Calculated properties

## cleavage of the Sc–O bond by H2O2 (O–O bond retained) in water for the ScCl2(H2O)-OSc(OH)2(H2O) cluster model of Sc2O3, 3 added explicit waters, c(etchant) = 1 mol/L, via initial addition of the new group to the metal
PBE0-D3(BJ)/SMD//B3LYP-D4 results
remark: this method missed its lab check; in ωB97M-V/SMD it lies below a neighboring minimum, so is no barrier from that side; includes the metal's uptake of water; the metal may hold too few waters; forms with a further bridge, which can be much lower, were left out
ΔG of TS1 for Sc-O bond formation at 25 °C with respect to the separate reactants: -59.9 kJ/mol
Gibbs energy ΔG of transition state 2 (transfer of hydrogen) relative to the infinitely separated reactants at 25 °C: -83.2 kJ/mol

## SiH2I2* → SiH2I* + I* step on Si-terminated NbSi2(10-12) at a N(CH3)2 precoverage of 3.9 nm⁻², A = 1.53 nm²
rev-vdW-DF2 results
remark: this method missed its lab check on clean surfaces' barriers; the layer rearranges into a higher form than its reference, and a lower one may exist; only an estimate, as no saddle converged; it binds differently on the clean surface
ΔETS relative to the clean surface (gas-phase reference for both): 1.90 eV

## added fluorine atom in amorphous Ti37Al27C36, in one cell, at the most stable site, with nearby atoms Al 1.90, Ti 2.14, Ti 2.38 Å away
r2SCAN meta-GGA results
remark: a most stable site has a host atom moved to another place, and a lower one may have been missed; a learned potential made the glass
partial charge on fluorine from Bader analysis: -0.93 e
est. partial vol. of F: -1.5 Å^3
largest shift in a host atom's position (one carbon atom): 3.39 angstrom

## indium gallium oxide (amorphous, 1 In per 2 Ga), O atom (of a hydroxyl; neighbours Ga at 1.87 Å (which has 4 O), Ga at 2.00 Å (5 O); H at 0.982 Å; 0.98 Å from the defect) at interstitial H (charge -1; as a hydroxyl; nearest metals Ga at 2.3 Å, Ga at 2.4 Å, Ga at 2.6 Å, Ga at 3.0 Å and In at 3.3 Å)
HSE06 on r2SCAN geometries results
remark: such values missed their lab check; a learned potential made the glass; metals trap two of the electrons, and in HSE06 such forms are almost never as stable as charge +1
oxygen-17 quadrupolar coupling C_Q: 6.74 MHz
asymmetry parameter of the nuclear quadrupole interaction: 0.64

## amorphous mixed oxide of indium, gallium and zinc in the atomic proportions 5:1:6, In atom (bonded to 5 O; to 6 O without the defect; 2.33 Å from the defect) at an O vacancy (charge +2; the missing O was bonded to 3 In; nearest metals In at 2.1 Å, In at 2.3 Å, In at 2.4 Å, In at 3.0 Å and In at 3.2 Å)
HSE06 on r2SCAN geometries results
remark: such values missed their lab check, which had only other elements; a learned potential made the glass
C_Q(¹¹⁵In): -260 MHz

## silicon-doped Hf0.75Zr0.25O2 in the polar Pca2_1 phase, Si on 6.25% of cation sites, 0 GPa, Hf23Zr7Si2O64 quasirandom supercell, single configuration
DFT-LDA results
remark: not checked against measurements; uncertain, as one strain is very soft
Hill bulk modulus, BH: 209 GPa
GH: 93 GPa

## bare Al(111), ordered monolayer of the thiol C11H25NS (R-SH → RS* + ½ H2, R = 11-aminoundecyl), 4.84 molecules per nm², 1 per cell
rev-vdW-DF2 results
remark: not checked against measurements; a thicker slab binds a little more weakly
SAM formation energy per molecule vs the unfunctionalized surface and gas-phase precursor (negative if exothermic): -2.11 eV
energy change per unit area on reaction of the gas with the uncoated surface (negative if energy is released): -10.2 eV/nm²

## InAlP2:Zn (P-4m2, 12.5% of In sites, [Zn] = 1.4×10²¹ cm⁻³), long-range-ordered alloy, regularly spaced neutral dopants, constrained to the pristine r2SCAN cell
r2SCAN meta-GGA results
remark: the same calculation in HSE06 missed its lab check
Δm*_opt/m*_opt due to SOC (undoped host, rigid bands, same p): 4 %